{"formula": "triclinic Be₂Al₂Si₂P₅N", "sg": "P1", "xc": "DFT-PBEsol", "remark": "doubtful", "average high-frequency dielectric constant": 10.00, "polarization-averaged long-wavelength refractive index": 3.163}
{"formula": "rhombohedral ZrV₂N₃", "sg": "R32", "xc": "DFT-PBEsol", "remark": "doubtful: two programs disagree under PBEsol", "E_form [eV/atom]": -1.3}
{"formula": "Ca2As3PN8", "sg": "P1", "xc": "DFT-r2SCAN", "ρ [g cm⁻³]": 4.004, "mean nearest-neighbor separation [Å]": 1.812, "a-axis lattice constant [Å]": 5.546, "b-axis lattice constant [Å]": 5.699, "unit cell dimension c [Å]": 6.980, "average nearest-neighbor distance around P (CN = 4) [Å]": 1.657}
{"formula": "tetragonal K₅AuO₂Te", "sg": "P4/mmm", "xc": "DFT-HSE06", "calculated lowest direct bandgap [eV]": 2.599}
{"formula": "rhombohedral Cd₄Hg₃S₆Se", "sg": "R3m", "case": "1 GPa", "xc": "PET-OMat-S (machine-learned potential)", "V/N [Å^3/atom]": 27}
{"formula": "tetragonal CuInSnS₄", "sg": "I4̄", "xc": "optB88-vdW", "incompressibility [GPa]": 35}
{"formula": "monoclinic LaAlS₂", "sg": "P2₁/m", "xc": "PET-MAD-S 1.6+D3(BJ) (machine-learned potential)", "Debye temperature (elastic) [K]": 351.7}
{"formula": "SnS2", "sg": "Pbcn", "xc": "vdW-DF", "lowest optical-branch frequency at the BZ center (negative for an imaginary mode) [cm⁻¹]": 20.09}
{"formula": "CsKNa2Te2", "sg": "P4mm", "xc": "DFT-PBEsol", "average high-frequency dielectric constant": 4.429, "polarization-averaged long-wavelength refractive index": 2.104, "signed birefringence (nε − nω)": -0.028}
{"formula": "rhombohedral Cr₂MoMn", "sg": "R3̄m", "xc": "DFT-r2SCAN", "remark": "doubtful", "V/N [Å^3/atom]": 13}
{"formula": "orthorhombic B₂NP", "sg": "Pmn2₁", "xc": "PET-OMAD-S (machine-learned potential)", "Voigt–Reuss–Hill shear modulus [GPa]": 182.5, "aggregate Young's modulus Y (VRH) [GPa]": 429.0, "Poisson's ratio from the Hill-averaged bulk and shear moduli": 0.176, "empirical-model Hv [GPa]": 27.55, "isotropic aggregate VP [km/s]": 11.96, "polycrystalline shear wave velocity [km/s]": 7.500}
{"formula": "monoclinic Cd₄Hg₂Se₂TeS₃", "sg": "C2", "case": "2 GPa", "xc": "DFT-r2SCAN", "remark": "without LO-TO splitting", "highest-frequency Γ mode without LO–TO splitting [cm⁻¹]": 284}